Computed values

Task: estimate the ωB97M-V/SMD//B3LYP-D4 result for the first intermediate in the cleavage of the In–As bond of the InAs cluster model In(OH)2(H2O)-AsH2 by HF in aqueous solution (4 further explicit waters, etchant at 1 mol/L, a path on which the metal first binds the new group; at this point: with the bond whole and a new group other than water on the metal).
Answer: bond order (Wiberg) of the In–As linkage to the departing fragment 0.95, IAO partial charge of the central In 1.29 e, intrinsic atomic orbital (IAO) charge of the departing arsenic -0.16 e and Wiberg bond order (WBO) of the new indium–fluorine bond 0.14